First-principles data

- Ba-Sn compound Ba2Sn (Pnma): DFT (r2SCAN) mean Bader basin volume V_Bader of Ba 34.7 Å^3, mean Bader basin volume V_Bader of Sn 63.9 Å^3